Nb3HfC in Pnma, #62 by r2SCAN meta-GGA => volume per atom 16.0 Å3/atom
TiBiO3Cl in Pnma, #62 by HSE06 hybrid DFT => volume per atom 16.2 Å3/atom
GaZnBa2 in P2_1/m, #11 by r2SCAN meta-GGA => volume per atom 34.4 Å3/atom
VW3 in Fm-3m by DFT (PBEsol) => volume per atom 15.0 Å3/atom
MgZnS2 in P-4m2 by r²SCAN+rVV10 => volume per atom 20.9 Å3/atom
Ga2FeF9 in P-3m1, #164 by r²SCAN+rVV10 => volume per atom 13.6 Å3/atom
BiLa2 in I4/mmm, #139 by r2SCAN meta-GGA => volume per atom 34.5 Å3/atom
In11Ac3 in Immm, #71 by r²SCAN+rVV10 => volume per atom 28.1 Å3/atom
ZnTi4C3 in P6_3/mmc, #194 by r2SCAN meta-GGA => volume per atom 12.0 Å3/atom
Cu7Cr8SnO32 in P-1 by r²SCAN+U => volume per atom 12.2 Å3/atom
Ti4CaN6 in C2/m, #12 by r2SCAN meta-GGA => volume per atom 11.6 Å3/atom
GaNi3Nd4 in Pmm2, #25 by r2SCAN meta-GGA => volume per atom 22.9 Å3/atom